Calculated properties

SiGe:B (F-43m, N_B = 8.7×10²⁰ cm⁻³, 3.7% of Si sites), neutral dopants arranged periodically in an ordered alloy, fixed undoped r2SCAN cell, without spin-orbit interaction by LAK on r²SCAN geometries (remark: not checked against measurements) => height of the L valley above the bottom of the conduction band in the pure host 0.451 eV, change in L-valley energy upon doping, measured from the conduction band edge -0.035 eV